Simulation summary

Q: What does r2SCAN on HSE06 geometries give for interstitial Mo in α-Al2O3 (R-3c) (charge +2, spin 1, about S6 symmetry, nucleus: Mo with 6 O at 2.07 Å and 2 Al at 2.30 Å, part of the defect and with the most spin) (remark: transition-metal guests' couplings missed their lab check; the orbital term is left out, and may be large)?
A: The isotropic hyperfine coupling constant a_iso of ⁹⁵Mo is 109 MHz and the anisotropic ⁹⁵Mo hyperfine constant b (A∥ = a + 2b) is 10.7 MHz.